First-principles data

* KRb₃Pd₂H₄ (potassium rubidium palladium hydride) (space group Amm2), -2.4% uniaxial deformation along [010]: GGA-PBEsol strain energy 1.502 meV atom⁻¹, axial stress under uniaxial loading (tensile positive) -0.931 GPa
* SrZn₂O₃ (strontium zinc oxide) (space group Immm), biaxial ε∥ = -1.5%, (001) plane: GGA-PBEsol strain energy 4.006 meV atom⁻¹, mean in-plane stress (negative in compression) -3.027 GPa